{"compound": "C10H8N2S", "space_group": "P-1", "system": "at 3 GPa", "method": "HSE06+D3(BJ)", "lowest Γ-point phonon frequency excluding acoustic modes (imaginary reported as negative) [cm^-1]": 75.99}
{"compound": "C8H8BrNO2", "space_group": "P21", "system": "at 4 GPa", "method": "r²SCAN+D3(BJ)", "lowest Γ-point phonon frequency excluding acoustic modes (imaginary reported as negative) [cm^-1]": 43.84}